According to DFT-PBEsol, CoMn2Si3 (space group #65) (ε_[100] = +1.5%, uniaxial) has a magnetization M of 0.00 μ_B/atom.